Calculations on Zn2CuCa2P3 (P6_3/mmc) with hybrid DFT (HSE06) yield a magnetization M of 0.00 μB/atom.
With DFT (r2SCAN), we obtain for TaNiIr2 (P4/mmm) a magnetization M of 0.17 μB/atom.
Calculations on vacancy-ordered double perovskite cesium hexachlorotitanate with HSEsol yield a magnetization M of 0.00 μB/atom.
With DFT (PBE), we obtain for Al3NiDy3Si2 (P-62m) (remark: 4f moments left out) a magnetization M of 0.00 μB/atom.
With r²SCAN+U, we obtain for RuCoNa2O4 (P2/m) (remark: the magnetic order is undecided) a magnetization M of 0.00 μB/atom.
Calculations on anatase titania with r²SCANh yield a magnetization M of 0.00 μB/atom.
Calculations on Pb6Mg2Ge11O30 (P3) with r²SCAN+rVV10 yield a magnetization M of 0.00 μB/atom.
With r²SCAN+U, we obtain for TcTiRa2O6 (Amm2) a magnetization M of 0.00 μB/atom.
With r²SCAN+rVV10, we obtain for RuTiSrKO6 (F-43m) a magnetization M of 0.00 μB/atom.
With r²SCAN+U, we obtain for Fe2CuLu4O12 (C2) a magnetization M of 0.00 μB/atom.
Calculations on anti-PbCl2-type caesium selenide with rev-vdW-DF2 yield a magnetization M of 0.00 μB/atom.
Calculations on magnesium nitride chloride (P4/nmm) with DFT (r2SCAN) yield a magnetization M of 0.00 μB/atom.
With r²SCAN+U, we obtain for Tc2CoPbO6 (R3) a magnetization M of 0.30 μB/atom.
Calculations on As2TeSe2 (R3m) with r²SCAN+rVV10 yield a magnetization M of 0.00 μB/atom.
With hybrid DFT (HSE06), we obtain for dolomite calcium magnesium carbonate (R-3) a magnetization M of 0.00 μB/atom.
Calculations on silver(II) sulfate (I-4) with r²SCAN+rVV10 yield a magnetization M of 0.00 μB/atom.